Simulation summary

GLLB-SC gives monoclinic Mg<sub>2</sub>CdZnTe<sub>4</sub> (#8) a calculated lowest direct band-gap energy E<sub>dir</sub> of 2.454 eV.
HSE gives trigonal MgCd<sub>3</sub>Se<sub>3</sub>Te (#156) a calculated lowest direct band-gap energy E<sub>dir</sub> of 1.227 eV.